Simulation summary

With HSE06 on r²SCAN geometries, we obtain for an O atom (bonded to 2 In, 1 Ga and 1 Zn; 3.65 Å from the defect) at interstitial H (charge -1; as a hydroxyl; nearest metals Zn at 2.4 Å, Ga at 2.5 Å, Ga at 2.5 Å, In at 2.7 Å and Zn at 3.2 Å) in am-InGaZnO$_{4}$ (remark: such values missed their lab check; a learned potential made the glass; metals trap two of the electrons, and in HSE06 such forms are almost never as stable as charge +1; includes a lasting rearrangement of the glass) a quadrupole coupling C_Q of ¹⁷O of 1.99 MHz.